DFT results

Calculations on In6AgZnAu4Y4Ca2 [No. 44] with DFT-r2SCAN yield a mean Zn–neighbor distance (9 nearest neighbors) of 2.932 Å.